First-principles data

Within DFT (PBEsol), Al5Cu3Sc2 (Cmc21, No. 36) is found to have a ΔHf of -0.41 eV/atom.

Within DFT (r2SCAN), Ni7Mn2Ho3 (R-3m, No. 166) is found to have a ΔHf of -0.40 eV/atom.

B2O3 (Fdd2) was studied in hybrid DFT (HSE06), where its ΔHf equals -2.46 eV/atom. When B2O3 (phase not stated) is measured, the formation enthalpy is -1260 kJ/mol (298 K).

Within r2SCAN+rVV10, LaTlTeSe (F-43m, No. 216) is found to have a ΔHf of -1.48 eV/atom.

Within DFT (r2SCAN), AgLiF4 (C2/c, No. 15) is found to have a ΔHf of -1.89 eV/atom.

Within r2SCAN+rVV10, ordered GeTe0.75Se0.25 (Pm, No. 6) is found to have a ΔHf of -0.05 eV/atom.

Within DFT (r2SCAN), NaCa2ScO4 (I4/mmm) is found to have a ΔHf of -3.11 eV/atom.

stannite copper zinc germanium sulfide was studied in DFT (r2SCAN), where its ΔHf equals -0.56 eV/atom.